Q: What does r2SCAN+rVV10 give for Pt₈Te (P3̄m1, trigonal)?
A: The density is 17.14 g/cm³, the energy above competing phases is 158 meV/atom, the cohesive energy is 5.64 eV/atom and the states at Fermi level is 1.32 per eV per atom.

Q: What does r2SCAN give for LuO (Fm3̄m, cubic)?
A: The density is 12.35 g/cm³, the cohesive energy is 6.42 eV/atom and the states at Fermi level is 0.363 per eV per atom.

Q: What does r2SCAN+rVV10 give for PbCdBr₄ (P2₁2₁2₁, orthorhombic)?
A: The density is 5.54 g/cm³, the energy above competing phases is 63 meV/atom and the cohesive energy is 2.72 eV/atom.

Q: What does r2SCAN give for RuSn (P2₁3, cubic)?
A: The density is 10.65 g/cm³, the energy above competing phases is 89 meV/atom and the cohesive energy is 4.81 eV/atom.

Task: estimate the r2SCAN result for Lu₁₇HfZr₇Al₁₅C₃₂ (Cm, monoclinic).
Answer: density 8.00 g/cm³, energy above competing phases 31 meV/atom, cohesive energy 6.42 eV/atom and states at Fermi level 0.13 per eV per atom

Q: What does r2SCAN give for MnOs (Pm3̄m, cubic)?
A: The density is 15.13 g/cm³, the cohesive energy is 5.73 eV/atom and the states at Fermi level is 0.431 per eV per atom.

Task: estimate the r2SCAN result for Ti₈N₈H (F4̄3m, cubic) (no spin).
Answer: density 5.33 g/cm³, cohesive energy 6.28 eV/atom and states at Fermi level 0.414 per eV per atom

Q: What does r2SCAN+rVV10 give for Cs3C8 (P-6m2)?
A: The density is 2.49 g/cm³, the energy above competing phases is 21 meV/atom, the cohesive energy is 5.87 eV/atom and the states at Fermi level is 0.44 per eV per atom.

Q: What does r2SCAN give for SmNiSn (Pnma, orthorhombic)?
A: The density is 8.61 g/cm³, the energy above competing phases is -38 meV/atom and the states at Fermi level is 0.68 per eV per atom.

Task: estimate the r2SCAN result for Fe₂GaB₂ (Cmmm, orthorhombic).
Answer: density 7.38 g/cm³, cohesive energy 5.04 eV/atom and states at Fermi level 0.165 per eV per atom

Q: What does r2SCAN give for BaHfSi₃O₉ (P321, trigonal)?
A: The density is 4.73 g/cm³, the energy above competing phases is 70 meV/atom and the cohesive energy is 6.67 eV/atom.

Task: estimate the r2SCAN result for stannite Cu₂CdGeS₄.
Answer: density 4.62 g/cm³, energy above competing phases -5 meV/atom and cohesive energy 3.59 eV/atom
As measured, Cu2CdGeS4 (orthorhombic, Pmn21) has a density of 4.6067 g/cm³ (X-ray density).

Task: estimate the r2SCAN result for Ag₂UW₂O₁₀ (Pnma, orthorhombic).
Answer: density 8.06 g/cm³, energy above competing phases -18 meV/atom and cohesive energy 5.86 eV/atom

Q: What does r2SCAN+rVV10 give for ZrTaS (P4/nmm, tetragonal)?
A: The density is 9.27 g/cm³, the energy above competing phases is 123 meV/atom, the cohesive energy is 6.95 eV/atom and the states at Fermi level is 0.42 per eV per atom.

Task: estimate the r2SCAN result for Li₂Si₂O₅ (P2/c, monoclinic).
Answer: density 2.38 g/cm³, energy above competing phases -1 meV/atom and cohesive energy 5.80 eV/atom
Experiment gives Li2Si2O5 (Cc) a density of 2.454 g/cm³.

Task: estimate the r2SCAN+rVV10 result for orthorhombic PdS₂.
Answer: density 4.95 g/cm³, energy above competing phases -30 meV/atom and cohesive energy 3.88 eV/atom
In the lab, it shows a density of 4.91 g/cm³.